First-principles data

Crystal; Space group; Method; Result
NiFePd2Co6; Amm2, no. 38; MACE-MPA-0 (machine-learned potential); ΔHf 0.05 eV/atom
MoTa3N4; P2/m, no. 10; MACE-MPA-0 (machine-learned potential); incompressibility 398 GPa